ωB97X-D3(BJ) predicts that gaseous CuCp(NCMe)⁺ (doublet, cation of: (acetonitrile)(cyclopentadienyl)copper) has a shortest distance from the central copper atom to a ligand carbon atom of 2.229 Å, a maximum centre-to-ligand Cu–C distance of 2.254 Å, a r(Cu-N) of 1.900 Å and a Cg–Cu–N angle (Cg = Cp ring centroid) of 179 °. ωB97X-D3(BJ) predicts that gaseous Cu(allyl)2⁻ (singlet, rearranged, anion of: bis(allyl)copper) has a Cu-C distance (min.) of 1.989 Å. ωB97X-D3(BJ) gives gaseous Cu(vtms)⁻ (singlet, in loosely held pieces, anion of: (vinyltrimethylsilane)copper) a Cu-C distance (min.) of 4.191 Å. PBE0-D3(BJ) predicts that gaseous [CuMe]2 has a shortest Cu-C bond length (center to ligand) of 1.899 Å, a r_max(Cu–C), central atom to ligand of 2.120 Å, an intrinsic atomic orbital (IAO) charge of the central Cu atom of 0.48 e, a q(Cu) of the central atom from Bader analysis of 0.34 e and a M–M distance, where M is the central atom of 2.328 Å. ωB97X-D3(BJ) gives gaseous CuCp(PF3)⁺ (doublet, cation of: (cyclopentadienyl)(trifluorophosphine)copper) a shortest distance from the central copper atom to a ligand carbon atom of 2.249 Å, a maximum centre-to-ligand Cu–C distance of 2.282 Å, a r(Cu-P) of 2.199 Å and a Cg–Cu–P angle (Cg = Cp ring centroid) of 172 °. ωB97X-D3(BJ) predicts that gaseous CuCp⁻ (doublet, anion of: (cyclopentadienyl)copper) (remark: a structure keeps a stray imaginary mode) has a shortest distance from the central copper atom to a ligand carbon atom of 2.257 Å and a maximum centre-to-ligand Cu–C distance of 2.604 Å. ωB97X-D3(BJ) predicts that gaseous CuCp(N2)⁻ (doublet, anion of: (cyclopentadienyl)(dinitrogen)copper) (remark: the ion is at best metastable) has a shortest distance from the central copper atom to a ligand carbon atom of 2.139 Å, a maximum centre-to-ligand Cu–C distance of 2.885 Å, a Cu–N distance (center to ligand) of 1.904 Å and a Cg–Cu–N angle (Cg = Cp ring centroid) of 150 °. PBE0-D3(BJ) gives gaseous Cu(MeCp)2 a shortest Cu-C bond length (center to ligand) of 2.030 Å, a r_max(Cu–C), central atom to ligand of 3.033 Å, an intrinsic atomic orbital (IAO) charge of the central Cu atom of 1.05 e and a q(Cu) of the central atom from Bader analysis of 0.67 e.